Computed values

When randomly placed interstitial C atoms in Co (P63/mmc) (6.2 per 100 lattice sites, begun with parallel moments) is calculated with r2SCAN on PBEsol geometries (remark: this functional tends to overestimate metals' moments), the average local moment magnitude is 1.61 Bohr magnetons and the maximum absolute atomic magnetic moment is 2.00 Bohr magnetons. We ran LDA on PBEsol geometries on randomly distributed Co_Si substitutional defects in CoSi (P2_13) (12.0 per 100 lattice sites, i.e. 24% of the Si sublattice, ferromagnetic initialization) and found that its average local moment magnitude is 0.27 Bohr magnetons and its maximum absolute atomic magnetic moment is 1.48 Bohr magnetons.